Compound, Case, Theory, Remark, Result
(101) face of alpha-cristobalite SiO2 carrying 4.9 hydroxyls per square nanometre as single silanols, "surface O atom (bonded to Si, and to Mo of the adsorbate; 0.3 Å below the adsorbate-free surface's top heavy atom) beside the adsorbed product of the step O-MoCl4* + MeOH → O-MoCl3(OMe)* + HCl (earlier: MoCl5 binds at O-H and loses Cl as HCl), adsorbate coverage of 0.61 per nm²", HSE06 ΔSCF on r2SCAN+rVV10 geometries, "its lab check passed, but had no case like this; the product may have lower forms", "O 1s binding energy (referenced to the vacuum level of the adsorbate-free surface, calibrated to one measured line) 537.38 eV; ΔBE(O 1s) vs. the substrate peak -0.57 eV"
a-HfO2 (6.7 OH/nm²), "surface O atom (bonded to 2 H and Hf; donating an H bond to F, donating an H bond to O; 1.2 Å below the adsorbate-free surface's top heavy atom) beside intact adsorbed BF3, adsorbate coverage of 0.84 per nm²", PBEsol ΔSCF on r2SCAN+rVV10 geometries, "its lab check passed, but had no case like this; one small patch, and a learned potential made the glass; a bond of the surface opens", "O 1s binding energy (referenced to the vacuum level of the adsorbate-free surface, calibrated to one measured line) 537.77 eV; ΔBE(O 1s) vs. the substrate peak 3.26 eV"
gaseous methanesulfonic acid (MeSO3H), "O atom (bonded to S; one of 2 alike), isolated molecule", HSE06 ΔSCF on r2SCAN+rVV10 geometries, -, "EB(O 1s) (E_vac = 0, calibrated to one experimental line) 538.40 eV; oxygen 1s core-electron binding energy shift (ΔCEBE) from O bonded to 2 H in gaseous H2O -1.50 eV"
surface-hydroxylated (0001) α-Al2O3 (areal density of bridging OH = 15.3 nm⁻²), "surface O atom (bonded to 2 Al, and to Si of the adsorbate; 0.1 Å above the adsorbate-free surface's top heavy atom; one of 2 alike) beside the adsorbed product of the step O-H* + O-SiHCl2* → (O)2SiHCl* + HCl (earlier: SiHCl3 binds at O-H and loses Cl as HCl), adsorbate coverage of 0.73 per nm²", r2SCAN ΔSCF on r2SCAN+rVV10 geometries, "its lab check passed, but had no case like this; the product may have lower forms", "O 1s binding energy (referenced to the vacuum level of the adsorbate-free surface, calibrated to one measured line) 535.00 eV; ΔBE(O 1s) vs. the substrate peak 0.76 eV; initial-state contribution to the O 1s core-level shift relative to the substrate peak 0.41 eV; O 1s XPS shift due to final-state effects, measured from the substrate's own peak 0.35 eV"
hydroxylated hexagonal La2O3(0001) (10.0 OH/nm²), "surface O atom (bonded to H and 2 La, and to Zr of the adsorbate; donating an H bond to O; 0.1 Å above the adsorbate-free surface's top heavy atom) beside the adsorbed product of the step O-H* + ZrCp(NMe2)3 → O-Zr(C5H5)(NMe2)2* + HNMe2, adsorbate coverage of 0.83 per nm²", r2SCAN ΔSCF on r2SCAN+rVV10 geometries, "its lab check passed, but had no case like this; one of several forms of this termination; the surface is metastable, as it has a lower form; the product may have lower forms; a little less sure, as it converged slowly", "O 1s binding energy (referenced to the vacuum level of the adsorbate-free surface, calibrated to one measured line) 534.59 eV"
hydroxylated monoclinic ZrO2(-111) surface (4.5 bridging OH/nm²), "surface O atom (bonded to 3 Zr, and to Zr of the adsorbate; 0.7 Å below the adsorbate-free surface's top heavy atom) beside the adsorbed product of the step (O)2Zr(C5H5)(NMe2)* + H2O → (O)2Zr(C5H5)(OH)* + HNMe2 (earlier: ZrCp(NMe2)3 binds at O-H and loses NMe2 as HNMe2, then the grafted group loses NMe2 as HNMe2 to another O-H), adsorbate coverage of 0.75 per nm²", PBEsol ΔSCF on r2SCAN+rVV10 geometries, "its lab check passed, but had no case like this; the product may have lower forms", "O 1s binding energy (referenced to the vacuum level of the adsorbate-free surface, calibrated to one measured line) 534.85 eV; ΔBE(O 1s) vs. the substrate peak 0.02 eV"
bare a-InGaZnO4 surface, "O atom (bonded to H and C, and to Ga of the surface; donating an H bond to O) of intact adsorbed hexafluoroacetylacetone (enol), adsorbate coverage of 0.86 per nm²", PBEsol ΔSCF on r2SCAN+rVV10 geometries, "its lab check passed, but had no case like this; one small patch, and a learned potential made the glass; at best metastable, as a reacted form is lower; a bond of the surface opens", "O 1s binding energy (referenced to the vacuum level of the adsorbate-free surface, calibrated to one measured line) 538.95 eV; ΔBE(O 1s) vs. the substrate peak 2.87 eV"
pristine MgO(100), "surface O atom (bonded to C of the adsorbate; 3.5 Å above the adsorbate-free surface's top heavy atom) beside reacted CF2 (split into CO (with O from the slab, on Mg) and 2 × F (on Mg)), adsorbate coverage of 0.71 per nm²", PBEsol ΔSCF on r2SCAN+rVV10 geometries, "its lab check passed, but had no case like this; other products may be lower; less sure, as electrons probably drifted into a level that the hole pulls down", "O 1s binding energy (referenced to the vacuum level of the adsorbate-free surface, calibrated to one measured line) 538.90 eV; ΔBE(O 1s) vs. the substrate peak 4.86 eV"
"clean NiSi(010) (Pnma setting, b the shortest axis)", "O atom (bonded to 2 Si of the surface) of reacted RuO4 (split into O3Ru (on Ni and Si) and O (on Si)), adsorbate coverage of 0.89 per nm²", PBEsol ΔSCF on r2SCAN+rVV10 geometries, "its lab check passed, but had no case like this; the thin slab distorts; the surface is metastable, as it has a lower form; other products may be lower", "O 1s core-level binding energy (CLBE, Fermi-level reference, aligned to one measured peak) 530.70 eV"
half-monolayer (2×1) phase of O in triply coordinated sites on Mo(110), "O atom (in C5H7O2; bonded to C, and to 3 Mo of the surface; one of 2 alike) of reacted acetylacetone (enol) (split into C5H7O2 (on Mo) and H (on Mo)), adsorbate coverage of 0.89 per nm²", RPBE ΔSCF on r2SCAN+rVV10 geometries, "its lab check passed, but had no case like this; other products may be lower", "O 1s core-level binding energy (CLBE, Fermi-level reference, aligned to one measured peak) 532.24 eV"
TiN(001)/a-Al2O3/TiN(001) stack with 5.2 extra O atoms per nm², O atom (bonded to 3 Al at 1.76 to 2.13 Å; 3.8 Å into the amorphous Al2O3 from the electrode's outer plane) in a stack, LAK ΔSCF on r2SCAN geometries, "atoms' shifts narrowly missed their lab check; one small model of the interface; the stack has a lower, rebuilt form; the oxide's binding energies are probably too high", "O 1s core-electron binding energy (CEBE) from the Fermi level, with one-line calibration to experiment 530.56 eV"
clean C54 TiSi2(001) surface, "O atom (bonded to O, and to Si of the surface) of intact adsorbed O2, adsorbate coverage of 0.64 per nm²", r2SCAN ΔSCF on r2SCAN+rVV10 geometries, "its lab check passed, but had no case like this; the thin slab distorts; the surface is metastable, as it has a lower form; at best metastable, as a reacted form is lower", "O 1s core-level binding energy (CLBE, Fermi-level reference, aligned to one measured peak) 531.47 eV"
monoclinic HfO2(010) between TiN(001) electrodes with 7.5 more O per nm², O atom (bonded to 2 Ti at 1.73 to 2.19 Å and 1 Hf at 2.10 Å; 3.0 Å from the defect's centre; 2.1 Å into the monoclinic HfO2(010) from the electrode's outer plane) at Al on Hf's site (3.4 Å into the monoclinic HfO2(010) from the electrode's outer plane) in a stack, PBEsol ΔSCF on r2SCAN geometries, atoms' shifts narrowly missed their lab check; one small model of the interface; the oxide's binding energies are probably too high, "O 1s core-electron binding energy (CEBE) from the Fermi level, with one-line calibration to experiment 529.94 eV"
pristine RuAl(110), "O atom (in Cl2MoO2; bonded to Mo, and to Al of the surface) of reacted MoO2Cl2 (split into Cl2MoO (on Al and Ru) and O (on Al and Ru)), adsorbate coverage of 1.00 per nm²", RPBE ΔSCF on r2SCAN+rVV10 geometries, "its lab check passed, but had no case like this; other products may be lower", "O 1s core-level binding energy (CLBE, Fermi-level reference, aligned to one measured peak) 530.20 eV"